Formula	System	Method	Remark	Kinetic energy of the reflected Xe [eV]	Share of its energy that the reflected Xe keeps [%]	Exit angle of the reflected Xe (from the normal) [degrees]	Scattering angle of the reflected Xe (from its incident direction) [degrees]
bare Pt(111) surface	one impact of a neutral 6.8 eV Xe atom, incident at 30° from the normal, on a line that passes 1.38 Å from Pt at the top and 1.86 Å from Pt at the top, slab at 0 K	r2SCAN molecular dynamics	not checked against measurements; one trajectory, not a mean	3.36	49.3	53	97